Calculated properties

Task: estimate the r2SCAN on HSE06 geometries result for W on Si's site in zinc-blende SiGe (F-43m) (an ordered alloy, charge 0, spin 1, about Td symmetry).
Answer: total spin population on the Ge atoms 0.07 electrons, total spin population on the Si atoms 0.24 electrons and total spin population on the W atoms 1.69 electrons

Q: What does DFT-HSE06 give for the N_O–H_i pair in hexagonal germanium dioxide (q = +1, S = 1/2, approximately C1 symmetry)?
A: The total spin population on the Ge atoms is -0.01 electrons, the total spin population on the H atoms is 0.05 electrons, the total spin population on the N atoms is 0.87 electrons and the total spin population on the O atoms is 0.10 electrons.